Computed values

an O vacancy holding one H in amorphous In-Ga-Sn-Zn oxide (In:Ga:Sn:Zn = 2:1:1:2), mean over sites / HISS (remark: a learned potential made the glass; not checked against measurements; some of its traps are shallow in r2SCAN, and may ionise in a larger cell; at some sites another trap is over 1 eV lower) / transition level below conduction band (+1/-1) -0.51 eV / transition level below conduction band (+1/-1, after any downhill hop at each charge) -0.55 eV
Cl_O in amorphous Ga-Zn oxide (Ga:Zn = 2:1), in place of an O atom that had two Ga neighbors at 1.82 and 1.84 Å and one Zn neighbor at 1.95 Å / DFT-r2SCAN (remark: a learned potential made the glass; not checked against measurements; one site in one model; one of its charges may have a lower form; includes a lasting rearrangement of the glass) / transition level below conduction band (+1/-1) -0.72 eV